{"compound": "Sr6PbFe4O10Br4Cl2", "space_group": "P-4m2", "system": "couplings: orders-hse06, transition: Néel, kelvin: 300", "method": "UppASD on a fit to orders in HSE06", "frequency of the highest-energy spin-wave excitations at 300 K [THz]": 22.4, "magnon linewidth at the top of the spin-wave spectrum (300 K) [THz]": 1.8, "Néel temperature TN adopted in atomistic spin dynamics (ASD) [K]": 631}